DFT results

Calculations on trigonal Mo₂SSe₂Te (space group P3m1) with PBE+D3(BJ) yield a lowest optical phonon at the zone centre (negative if imaginary) of 31.66 cm⁻¹.
With DFT (LDA), we obtain for NaCl-type ScSb (under uniaxial strain of -2% in the [001] direction) a lowest optical phonon at the zone centre (negative if imaginary) of 224.5 cm⁻¹.
Calculations on hcp Zn (space group P63/mmc) (+2.25% biaxial strain in the (11-20) plane) with DFT-r2SCAN yield a lowest optical phonon at the zone centre (negative if imaginary) of 69.03 cm⁻¹.
Calculations on orthorhombic Ge₂SSe (space group Pmn2₁) (pressurized to 4.5 GPa) with rVV10 yield a lowest optical phonon at the zone centre (negative if imaginary) of 43.22 cm⁻¹.
With EAM (force field), we obtain for tetragonal intermetallic TaNiAl₂ (space group I-4m2) (remark: doubtful: it relaxed to a cell whose proportions differ from the given one's by over 8%) a lowest optical phonon at the zone centre (negative if imaginary) of 126.5 cm⁻¹.
Calculations on MgAl3B8 (space group Pmmm) (+3.6% biaxial strain in the (001) plane) with DFT-PBEsol yield a lowest optical phonon at the zone centre (negative if imaginary) of 181.1 cm⁻¹.
With GFN1-xTB (tight binding), we obtain for BN (space group P-6m2) a lowest optical phonon at the zone centre (negative if imaginary) of 10.58 cm⁻¹.
With PET-OMAD-S (machine-learned potential), we obtain for Ta3Si5C8 (space group P-4) a lowest optical phonon at the zone centre (negative if imaginary) of 119.3 cm⁻¹.
With PET-OMAD-S+D3(BJ) (machine-learned potential), we obtain for hexagonal YPbPI₂ (space group P-6m2) a lowest optical phonon at the zone centre (negative if imaginary) of -117.2 cm⁻¹.
With MACE-MPA-0 (machine-learned potential), we obtain for D03 Fe₃Ga a lowest optical phonon at the zone centre (negative if imaginary) of 194.8 cm⁻¹.
Calculations on orthorhombic TiSi₂O₆ (space group C222) with DFT-PBEsol yield a lowest optical phonon at the zone centre (negative if imaginary) of -53.52 cm⁻¹.
With DFT-PBEsol, we obtain for BiCuSeO (space group P4/nmm) (-3% biaxial strain in the (110) plane, other dimensions held) a lowest optical phonon at the zone centre (negative if imaginary) of 63.81 cm⁻¹.
Calculations on orthorhombic SrHgPBr (space group Pmm2) (under uniaxial strain of -2% in the [001] direction) with DFT-PBE yield a lowest optical phonon at the zone centre (negative if imaginary) of 36.00 cm⁻¹.
Calculations on orthorhombic In₅AsSb₄ (space group Imm2) with SevenNet-0+D3(BJ) (machine-learned potential) yield a lowest optical phonon at the zone centre (negative if imaginary) of 32.02 cm⁻¹.
Calculations on L10 AuCu (space group P4/mmm) with EAM (force field) yield a lowest optical phonon at the zone centre (negative if imaginary) of 148.2 cm⁻¹.
Calculations on tetragonal intermetallic Al₂Cu (space group I4/mmm) with EAM (force field) yield a lowest optical phonon at the zone centre (negative if imaginary) of 226.8 cm⁻¹.